When Pt2AsN3 (P21) is calculated with PBEsol (remark: doubtful: the cell and its end members may not have kept one structure), the energy of mixing from PtN2 and PtAs2 in the Pa-3 structure is 329.8 meV/atom.